First-principles data

The (110) surface of B2 MnPd (Pm-3m) (8.7 Å film) was studied in LDA (VWN) (remark: not the ground state; doubtful: it includes the strain energy of another functional's geometry), where its surface energy equals 1.75 J/m². Within r²SCAN+rVV10, rhombohedral La2NiZnO6 (R-3, rhombohedral) is found to have a calculated widest gap near the Fermi level of 1.255 eV and a calculated gap between filled and empty levels of 1.255 eV. monoclinic ordered CdS0.75Se0.25 (Cm, monoclinic) was studied in PW91 (remark: doubtful: it includes the strain energy of another functional's geometry), where its energy of formation equals -0.65 eV per atom. an orthorhombic TiNbSi4(110) slab (F222, orthorhombic) (6.2 Å thick layer) was studied in PBEsol, where its work function equals 4.24 eV. Within SCAN, a sheet of SnGeS2Se2 (Pm) (1 layer) (remark: doubtful) is found to have an electron affinity of 5.81 eV. cubic platinum dibismuthide was studied in PBE, where its density of states within about 0.4 eV of the Fermi level equals 0.404 states/eV per atom. a hexagonal LiCu2Sn(10-10) slab (P63/mmc, hexagonal) (7.3 Å thick layer) was studied in PBE, where its work function equals 4.45 eV. Within rev-vdW-DF2, a 2D sheet of rhombohedral GeGaSbTe4 (R3m, rhombohedral) (1L nanosheet) is found to have a mean distance to the nearest neighbour of 2.907 Å, a height between the outermost atoms of 10.52 Å and a lattice constant a of 4.174 Å. Within PBE, a cubic rubidium selenide(111) slab (18.4 Å thick layer) is found to have a surface energy of 0.14 J/m². Within PBEsol, Si3Ge3N8 (C2) is found to have a volume of 10.4 Å³ per atom. A neutral vacancy on the phosphorus sublattice (site 3 of 3) in monoclinic ordered InP0.6Sb0.4 (Cm, monoclinic) (calculated in a cell of 30 atoms) was studied in r2SCAN, where its mean outward shift of the defect site's first shell of neighbours equals -0.181 Å and its largest shift of a host atom equals 0.517 Å. Within PBEsol, the (11-20) surface of BiInAsSb (R3m) (4.1 Å film) is found to have a work function of 4.23 eV. Within PBEsol, orthorhombic TiTaSi4 (F222, orthorhombic) is found to have a density of states within about 0.4 eV of the Fermi level of 0.278 states/eV per atom. Within MACE-MPA-0 (machine-learned potential), a neutral vacancy on the silicon sublattice (site 2 of 2) in alpha-silicon nitride (P31c, trigonal) (28-atom simulation cell, Si-rich chemical potentials) is found to have a defect formation energy of 11.50 eV. Within PBE, monoclinic SnTi2O6 (C2, monoclinic) is found to have a volume of 19.8 Å³ per atom. Within PBE+D3, a neutral S vacancy (site 1 of 3) in Sn2S3Te (P3m1) (24-atom cell, from the pure elements) is found to have a defect formation energy of 1.57 eV. an orthorhombic MgCoO2(100) slab (Pmn21, orthorhombic) (9.8 Å thick layer) was studied in r2SCAN (remark: not the ground state), where its net moment equals 0.75 μB per atom. orthorhombic ZnGe2O5 (Cmcm, orthorhombic) was studied in rigid-ion Morse (force field), where its elastic Debye temperature equals 600.7 K. Titanium-site indium in hexagonal TiMoS2Se2 (P-6m2, hexagonal) (1 out of 4) was studied in PBE+D3(BJ), where its substitution energy equals 3.79 eV. Within PET-OMat-S (machine-learned potential), rhombohedral Mo2AlN3 (R32, rhombohedral) is found to have an energy of formation of -0.51 eV per atom. Within r2SCAN, a hexagonal MoRu(11-20) slab (P-6m2, hexagonal) (4.1 Å thick layer) is found to have a density of states within about 0.2 eV of the Fermi level of 1.135 states/eV per atom. orthorhombic Fe2RhCo (Cmcm, orthorhombic) was studied in LDA (VWN), where its density of states within about 0.2 eV of the Fermi level equals 0.982 states/eV per atom, its spin polarisation near the Fermi level equals -72.20 % and its largest spin moment on one atom equals 2.906 μB. A 2D sheet of monoclinic BiSb3Te6 (Pm, monoclinic) (1L nanosheet) was studied in PBE+D3(BJ), where its energy of formation equals -0.06 eV per atom. Within PBEsol, an orthorhombic PtPdSi2(100) slab (Pmn21, orthorhombic) (7.1 Å thick layer) is found to have a mean distance to the nearest neighbour of 2.376 Å, a distance between the film's outermost nuclei of 5.292 Å and a shortest distance between two atoms of 2.340 Å.